DFT (PBEsol) predicts that the (001) surface of Pt (Fm-3m) (9.8 Å film) has an average DOS within approximately ±0.2 eV of the Fermi level of 1.778 states/eV per atom.